Computed values

- CuSn3O4 (space group I4mm): rev-vdW-DF2 (remark: doubtful: the cell and its end members may not have kept one structure) formation energy referenced to the P4/nmm phases of SnO and CuO 29.02 meV/atom